DFT results

| Compound | Symmetry | System | Method | Remark | Result |
|---|---|---|---|---|---|
| amorphous InGaZnO4 (cooled at 270 K/ps) | - | O atom (neighbours Ga at 1.84 Å (which has 4 O), Ga at 1.92 Å (4 O), In at 2.24 Å (5 O), In at 2.46 Å (6 O); 3.13 Å from the defect) at an O vacancy (charge +2; the missing O was bonded to 1 In, 1 Ga and 1 Zn; nearest metals Zn at 1.7 Å, In at 2.1 Å, Ga at 2.9 Å, Zn at 3.2 Å and Zn at 3.5 Å), 1 eV broadening, energy scale calibrated to ZnO's measured peak | r2SCAN with half a core hole | such values missed their lab check; a learned potential made the glass; includes a lasting rearrangement of the glass | onset energy of the oxygen K-edge NEXAFS spectrum at the 0.25 Mb level 532.20 eV; O K-edge absorption centroid position in the 528–548 eV window 538.96 eV; position of the 1st of 2 absorption peaks at the O K edge 534.8 eV; E_peak (O K-edge XAS, 2nd of 2 peaks) 537.9 eV |
| amorphous HfO2 with 6.7 OH/nm² | - | (cyclopentadienyl)tris(dimethylamido)hafnium adsorbed on a full inhibitor layer of pyrrole (bound by pyrrole + OH* → C4H4N* + H2O; 3.3 per nm²), lateral cell area: 1.19 nm² | optB88-vdW//r2SCAN+rVV10 | not checked against measurements; one patch of a glass that a learned potential made | E_ads of the molecule (negative = bound) -1.27 eV |
| ZrSiO4 | I41/amd | vacancy of O, charge 0, atom: Si with 3 O at 1.67 to 1.68 Å, 1.4 Å from the defect | r2SCAN meta-GGA | the vacancy's electrons may be shared out unevenly | ground-state Bader charge of Si 1.92 e; defect-induced change in the Bader charge on silicon -1.27 e |
| 4H-silicon carbide | P6_3mc, no. 186 | carbon self-interstitial (C_i), 4H polytype, charge 0, spin 1, about Cs symmetry, nucleus: Si with 4 C at 1.78 to 1.88 Å, 2.56 Å from the atom with the most spin | r2SCAN on HSE06 geometries | the isotropic part lacks core polarization | Si-29 contact hyperfine constant -48.1 MHz; b(²⁹Si) (A∥ = a + 2b) -3.31 MHz |